Simulation summary

At the LAK + Landauer transport level, the bcc W(110) / 3.5 O atoms per nm² / bcc W(110) junction (listed from the bottom up, close-packed rows parallel) (remark: the same calculation in r2SCAN missed its lab check on sharp joins of pure metals; an idealized interface) shows a RA product of 0.629 fΩ m², an average reflection probability R of 30.5 % and an area-normalized Landauer conductance of 0.4844 ×10¹⁵ S/m².
At the PBEsol + Landauer transport level, the Σ33 (554)[1-10] symmetric tilt grain boundary in bcc Mo (remark: the same calculation in r2SCAN missed its lab check) shows a RA product of 0.792 fΩ m², an average reflection probability R of 49.8 % and an area-normalized Landauer conductance of 0.6283 ×10¹⁵ S/m².
According to PBEsol + Landauer transport, the Ir-Ir contact between fcc (111) faces with interfacial B at 12.1 at/nm² (listed from the bottom up, close-packed rows parallel, the two leads twinned) (remark: the same calculation in r2SCAN missed its lab check on sharp joins of pure metals; an idealized interface) has a RA product of 0.853 fΩ m², an average reflection probability R of 62.0 % and an area-normalized Landauer conductance of 0.7271 ×10¹⁵ S/m².
According to LAK + Landauer transport, the [1$\bar{2}$10] symmetric tilt grain boundary with boundary plane (40$\bar{4}$3) in hcp Ru (remark: the same calculation in r2SCAN missed its lab check) has a RA product of 0.682 fΩ m², an average reflection probability R of 51.6 % and an area-normalized Landauer conductance of 0.7577 ×10¹⁵ S/m².